At the r2SCAN+rVV10 level, MoCl5 adsorbed on a full inhibitor layer of butanethiol (bound by BuSH + OH* → C4H9S* + H2O; 4.1 per nm²) on model native oxide of Mo: a-MoO3, 4.1 OH nm⁻² (surface cell area 1.46 nm²) (remark: not checked against measurements; one patch of a glass that a learned potential made) shows an E_ads of the molecule (negative = bound) of -0.74 eV.

According to r2SCAN+rVV10, FC6H4NH2 adsorbed on pristine Mo(110) (surface cell area 1.12 nm²) has an E_ads of the molecule (negative = bound) of -3.29 eV.

At the ωB97M-V//r2SCAN+rVV10 level, Si2H6 adsorbed on methylated a-SiO2 (SiOCH model) with 2.8 Si-CH3 and 1.4 OH per nm² (surface cell area 1.45 nm²) (remark: not checked against measurements; one patch of a glass that a learned potential made; the slab may have a lower form) shows an E_ads of the molecule (negative = bound) of -0.47 eV.

At the HSE06-D3(BJ)//r2SCAN+rVV10 level, Mo(CO)6 adsorbed on a full inhibitor layer of pivalic acid (bound by tBuCOOH + OH* → C5H9O2* + H2O; 3.6 per nm²), less one molecule per cell, on amorphous Al2O3 with 7.2 OH per nm² (1.11 nm² cell) (remark: not checked against measurements; one patch of a glass that a learned potential made; the slab has a lower form) shows an E_ads of the molecule (negative = bound) of -0.59 eV.